Calculated properties

At the r2SCAN+rVV10 shifted to the HSE06 gap level, IrSF (R3m) shows a refractive index at long wavelengths of 2.76, an electronic permittivity of 7.63, a refractive index at 589 nm of 3.01, a birefringence at long wavelengths of 0.760, a birefringence at 589 nm of 0.969 and an onset of direct absorption at 1 per μm of 3.31 eV.
At the r2SCAN+rVV10 level, ordered Hg$_{0.5}$Cd$_{0.5}$ReO$_4$ (C2/m) shows a volume of 18 Å³ per atom.
At the r2SCAN+U level, MnSnO$_4$ (Cmmm) shows a distance to the next valence band of its spin of 0.38 eV.
At the r2SCAN+U level, LiY$_2$FeO$_6$ (R$\bar{3}$) shows an electron mass (in the ab plane) of 5.7 m_e and an electron mass (along c) of 1.9 m_e.
At the r2SCAN+rVV10 level, C3H3AgN2O3S (#14) shows an energy above hull of 284 meV/atom, a cohesive energy of 4.57 eV/atom and a density of 3.08 g/cm³.
At the DFT (r2SCAN) level, Ca$_3$Au$_3$Si (C2/m) shows a nearest neighbours (Au–Si) of 2.47 Å, a nearest neighbours (Au–Au) of 2.81 Å and a nearest neighbours (Ca–Au) of 3.03 Å.
At the DFT (r2SCAN) level, Ca$_2$Cu$_4$AgGe$_3$ (P$\bar{4}$m2) shows a colour CIELAB (L*) of 80, a colour CIELAB (a*) of 4, a colour CIELAB (b*) of 10 and a colour CIELAB (C*) of 11.
According to hybrid DFT (HSE06), Li$_2$PbSiSe$_3$S (Cm) has a theoretical least direct gap of 2.63 eV, a theoretical band gap with spin-orbit coupling of 1.83 eV and a theoretical least direct gap with spin-orbit coupling of 1.83 eV.
At the DFT (r2SCAN) level, BaV$_2$As$_2$ (I4/mmm) shows an interband ε2 (3 eV) of 9.4 and an interband ε2 (5 eV) of 10.
At the DFT (r2SCAN) level, ScRhGa$_5$ (P4/mmm) shows a resistivity times mean free path along worst axis of 19.7 ×10⁻¹⁶ Ω m².
At the DFT (r2SCAN) level, Cs$_2$PdC$_2$ (P$\bar{3}$m1) shows a nearest neighbours (C–C) of 1.26 Å, a nearest neighbours (Pd–C) of 2.01 Å and a nearest neighbours (Cs–C) of 3.32 Å.
At the DFT (r2SCAN) level, UCo$_4$B$_4$ (P4$_2$/nmc) shows a sizes of spin moments (with spin-orbit coupling, U) of 1.27 μB and a net spin moment (with spin-orbit coupling) of 1.35 μB per formula unit.
According to DFT (r2SCAN), LaHfPd$_2$ (P4/mmm) has a plasma frequency of 4.90 eV, a rms Fermi velocity of 5.12 ×10⁵ m/s, a resistivity times mean free path of 11.4 ×10⁻¹⁶ Ω m², a lowest plasma frequency of 3.69 eV, a highest plasma frequency of 5.41 eV and a resistivity times mean free path along best axis of 9.72 ×10⁻¹⁶ Ω m².
At the DFT (r2SCAN) level, Yb$_4$Ni$_{13}$C$_4$ (Cmmm) shows a states at the Fermi level of 1.24 per eV per atom.
According to r2SCAN shifted to the HSE06 gap, Mg3BN3 (P63/mmc) has a theoretical onset above band gap of 0.12 eV, an onset of direct absorption at 10 per μm of 5.12 eV, a direct absorption at 589 nm of 0.00 per μm and an efficiency of an ideal solar cell 0.5 μm thick by direct absorption of 7.9 %.
At the DFT (r2SCAN) level, SrVCoP2 (I-4m2) shows a formation energy of -0.9 eV per atom.